* amorphous In-Ga-Zn oxide (In:Ga:Zn = 1:3:6), In atom (with a share of the trapped electrons; neighbours O at 2.07, 2.18, 2.27 and 2.44 Å; nearest metal Ga at 2.59 Å; 2.16 Å from the defect) at an O vacancy holding one H (charge -1; as H on metal; the missing O was bonded to 1 In, 1 Ga and 2 Zn; nearest metals Zn at 1.9 Å, Zn at 2.0 Å, Ga at 2.0 Å, In at 2.2 Å and Zn at 2.8 Å): r2SCAN (remark: such values missed their lab check, which had only other elements; a learned potential made the glass; it may ionize in a larger cell; metals trap two of the electrons, and in HSE06 such forms are almost never as stable as charge +1; the sign means little, as η is near 1) C_Q(¹¹⁵In) 366 MHz, η (EFG) 0.86
* CsCl-type IrAl(110) / one sheet of graphene / CsCl-type IrAl(110) junction, stack given bottom to top, 4:10:4 coincidence cells, strain up to 1.4%, sequential in-plane rotations 6° then 6° of the close-packed rows relative to the layer below, sheet referenced to its zigzag rows: LAK + Landauer transport (remark: the same calculation in r2SCAN missed its lab check on sharp joins of pure metals; an idealized interface) Sharvin-corrected specific resistance 149 fΩ m², ⟨R⟩, average electron reflection probability 97.6 %, areal Landauer conductance 0.006548 ×10¹⁵ S/m²